Computed values

TaO(AsO4) [P4/n], at a temperature of 600 K
functional: r2SCAN
wavenumber below which vibrational modes carry 50% of the heat current: 70 1/cm
wavenumber below which vibrational modes carry 90% of the heat current: 323 1/cm

ordered ZnTe0.5Se0.5 [I-42d], at a temperature of 300 K
functional: r²SCAN+rVV10
wavenumber below which vibrational modes carry 50% of the heat current: 41 1/cm
wavenumber below which vibrational modes carry 90% of the heat current: 92 1/cm

CaFeF4 [C2/c], at a temperature of 300 K
functional: r²SCAN+U
wavenumber below which vibrational modes carry 50% of the heat current: 68 1/cm
wavenumber below which vibrational modes carry 90% of the heat current: 231 1/cm

SrIn2Se2S2 [Cccm], at a temperature of 300 K
functional: r²SCAN+rVV10
wavenumber below which vibrational modes carry 50% of the heat current: 34 1/cm
wavenumber below which vibrational modes carry 90% of the heat current: 94 1/cm

MnCr2O8 [P-3], at 300 K
functional: r²SCAN+U+rVV10
wavenumber below which vibrational modes carry 50% of the heat current: 60 1/cm
wavenumber below which vibrational modes carry 90% of the heat current: 210 1/cm

CsAu3Se2 [P-3m1], at a temperature of 300 K
functional: r²SCAN+rVV10
wavenumber below which vibrational modes carry 50% of the heat current: 20 1/cm
wavenumber below which vibrational modes carry 90% of the heat current: 56 1/cm

Ac2NI2Cl [Ibam], at a temperature of 600 K
functional: r²SCAN+rVV10
wavenumber below which vibrational modes carry 50% of the heat current: 43 1/cm
wavenumber below which vibrational modes carry 90% of the heat current: 361 1/cm

zircon-type TbAsO4, at a temperature of 600 K
functional: r2SCAN
wavenumber below which vibrational modes carry 50% of the heat current: 65 1/cm
wavenumber below which vibrational modes carry 90% of the heat current: 171 1/cm